With PBEsol+SOC, we obtain for a (110) thin film of AlOs (thickness ~11 Å, Ru replacing the outermost Os atoms) a density of states within about 0.2 eV of the Fermi level of 0.852 states/eV per atom. Calculations on the (101̄0) surface plane of tin arsenide (P6₃/mmc) (3.4 Å thick) with r2SCAN meta-GGA yield a density of states within about 0.2 eV of the Fermi level of 0.462 states/eV per atom. With DFT (PBEsol), we obtain for the (101̄0) surface plane of Au₂LaMgZn₂ (P3̄m1) (15.5 Å thick) a density of states within about 0.2 eV of the Fermi level of 0.617 states/eV per atom. With DFT-LDA, we obtain for ScIBr (P21/m) a density of states within about 0.2 eV of the Fermi level of 0.684 states/eV per atom. Calculations on the (001) surface plane of AlMnSi (P4/nmm) (22.8 Å thick) with DFT-LDA yield a density of states within about 0.2 eV of the Fermi level of 0.756 states/eV per atom, a spin polarisation near the Fermi level of -44.22 % and a largest spin moment on one atom of 1.471 μB. With BEEF-vdW, we obtain for the (110) surface of In3Se2S2 (C2/m) (7.4 Å film) a density of states within about 0.2 eV of the Fermi level of 0.420 states/eV per atom. Calculations on the (110) surface plane of Ru₄TaTi₃ (P4/mmm) (8.7 Å thick) with DFT (PBEsol) yield a density of states within about 0.2 eV of the Fermi level of 0.716 states/eV per atom. With DFT (PBEsol), we obtain for the (110) surface plane of AgGa₂Sc₈ (C2/m) (13.3 Å thick) a density of states within about 0.2 eV of the Fermi level of 1.298 states/eV per atom. Calculations on the (112̄0) surface plane of AgBaPdZn (R3m) (9.0 Å thick) with r²SCAN+D3(BJ)-ATM (remark: doubtful) yield a density of states within about 0.2 eV of the Fermi level of 0.357 states/eV per atom. With r2SCAN meta-GGA, we obtain for a (010) thin film of CoFeSi (thickness ~7 Å, Hf replacing the outermost Co atoms) (remark: doubtful) a density of states within about 0.2 eV of the Fermi level of 0.560 states/eV per atom, a spin polarisation near the Fermi level of -24.32 % and a largest spin moment on one atom of 2.774 μB. With DFT-LDA, we obtain for the (110) surface plane of CrMnTiV (F4̄3m) (6.2 Å thick) (remark: doubtful) a density of states within about 0.2 eV of the Fermi level of 1.598 states/eV per atom, a spin polarisation near the Fermi level of -0.41 % and a largest spin moment on one atom of 1.236 μB. With r²SCAN+SOC, we obtain for Cu₅HfSc₄ (P4/mmm) a density of states within about 0.2 eV of the Fermi level of 0.772 states/eV per atom. Calculations on the (110) surface of Ir2Co3 (I4/mmm) (5.6 Å film) with HSE06 hybrid DFT yield a density of states within about 0.2 eV of the Fermi level of 0.426 states/eV per atom, a spin polarisation near the Fermi level of -16.60 % and a largest spin moment on one atom of 2.150 μB. Calculations on a two-dimensional (2D) nanosheet of AgCuS₆ (C2/m) (N = 2 layers) with DFT-LDA yield a density of states within about 0.2 eV of the Fermi level of 0.338 states/eV per atom. Calculations on the (10-11) surface of Pd2NiGe4 (R-3m) (9.9 Å film) with HISS yield a density of states within about 0.2 eV of the Fermi level of 0.314 states/eV per atom. With HSE06 hybrid DFT, we obtain for the (111) surface plane of NNi₈ (Fm3̄m) (8.2 Å thick) (remark: doubtful: the cells may be in different spin or electronic states, so their differences needn't come from the stated change) a density of states within about 0.2 eV of the Fermi level of 0.184 states/eV per atom and a spin polarisation near the Fermi level of -0.78 %.